{"compound": "NiPt9Al2", "space_group": "P4/mmm", "method": "r²SCAN", "mean Bader basin volume (Ni) [Å³]": 10.0, "mean Bader basin volume (Pt) [Å³]": 17.2, "mean Bader basin volume (Al) [Å³]": 5.0}